Simulation summary

PBE+U run on K₂LiMn₃F₁₂ (C2/m) finished: largest local magnetic moment (spin contribution) = 3.830 μ_B
PBEsol+U run on La2TiGaO6 (P4/mmm), at 20 GPa finished: largest local magnetic moment (spin contribution) = 0.433 μ_B